{"formula": "corundum (aluminum oxide)", "case": "Ga_Al-La_Al, charge +2, spin 1, about C1 symmetry, nucleus: O with 4 Al at 1.87 to 2.24 Å and 1 O at 2.11 Å, 7.3 Å from the atom with the most spin", "xc": "DD-PBE0 on HSE06 geometries", "a_iso(¹⁷O) [MHz]": -31.6, "A_dip(¹⁷O) (A∥ = A_iso + 2A_dip) [MHz]": -48.5, "¹⁷O quadrupolar coupling constant CQ [MHz]": -10.1, "spin-up minus spin-down electron count in the atom's Voronoi cell [electrons]": 0.592}
{"formula": "ferroelectric orthorhombic hafnia", "case": "O_i-O_i, charge +1, spin 1/2, about C1 symmetry, nucleus: O with 3 Hf at 2.04 to 2.18 Å, 2.44 Å from the atom with the most spin", "xc": "DD-PBE0 on HSE06 geometries", "remark": "this charge is never the stable one; the electron may be partly the host's own", "a_iso(¹⁷O) [MHz]": -5.87, "A_dip(¹⁷O) (A∥ = A_iso + 2A_dip) [MHz]": -9.46, "¹⁷O quadrupolar coupling constant CQ [MHz]": 1.33, "spin-up minus spin-down electron count in the atom's Voronoi cell [electrons]": 0.054}